Computed values

Li₂Cu₂NpTe₄ (#12) | r2SCAN+rVV10 | field gradient Vzz (Li): 0.08 ×10²¹ V/m² | field gradient's asymmetry (Li): 0.01 | quadrupole coupling size (Li): 0.076 MHz | highest NQR line (Li): 0.038 MHz | field gradient Vzz (Cu): -0.67 ×10²¹ V/m² | field gradient's asymmetry (Cu): 0.94